First-principles data

Task: estimate the transition-state theory on rev-vdW-DF2//r2SCAN+rVV10 (no better than guessing on published processes) result for the initial uptake of Si2Cl6 with no inhibitor on Si(100)-(2×1) with H-Si-Si-H dimers versus OH-terminated amorphous SiO$_2$ (4.1 groups/nm²) (precursor pressure at the surface 10 Pa) (remark: this method missed its lab check on sticking probabilities; first steps on ideal surfaces, not a film's selectivity; one patch of a glass that a learned potential made; the limits are for a further step that takes 1 s or no time; the slab has a lower form; this approach missed its lab check on selectivity; uptake on SiO2 may be too low).
Answer: lower bound on log10 of the ratio of the uptake rate on H-terminated Si to that on SiO$_2$ at 250 °C -9.7, lower bound on log10 of the ratio of the uptake rate on H-terminated Si to that on SiO$_2$ at 400 °C -7.3, lower bound on log10 of the ratio of the uptake rate on H-terminated Si to that on SiO$_2$ at 550 °C -5.8, upper bound of log₁₀ of the uptake rate on hydrogen-terminated silicon relative to SiO$_2$ at 250 °C -6.6, upper bound of log₁₀ of the uptake rate on hydrogen-terminated silicon relative to SiO$_2$ at 400 °C -4.9 and upper bound of log₁₀ of the uptake rate on hydrogen-terminated silicon relative to SiO$_2$ at 550 °C -3.8